DFT results

## NiVTe4 [C2/m]
r²SCAN+rVV10 results
DOS at the Fermi level: 0.39 per eV per atom